First-principles data

Q: What does DFT-LDA give for Mo$_{2}$S$_{2}$SeTe (space group No. 156) (+1.2% biaxial strain in the (0001) plane)?
A: The strain energy is 4.022 meV atom⁻¹ and the ⟨σ$_{∥}$⟩ (tension positive) is 2.821 GPa.

Q: What does DFT (PBE) give for ordered In$_{0.75}$Ga$_{0.25}$P (space group No. 215) (-3% uniaxial strain along [110], other dimensions held)?
A: The strain energy is 8.706 meV atom⁻¹ and the applied uniaxial stress (σ > 0 for tension) is -3.750 GPa.